First-principles data

Formula	Space group	Case	Functional	Result	experiment
Sr2ZnO2ClBr	I4mm	-	MACE-MPA-0 (machine-learned potential)	formation energy from the elements -2.31 eV/atom	-
bct Si	I4/mmm	at 2 GPa	DFT-HSE06	a 6.593 Å; c-axis length 3.815 Å; ρ_calc 2.250 g/cc; mean distance to the closest neighbouring atom 2.323 Å; minimum first-shell coordination distance d_min of Si 2.323 Å; distance from Si to its farthest first-shell neighbor 2.359 Å	Si (diamond type, Fd-3m) at ambient pressure: density = 2.33 g/cm³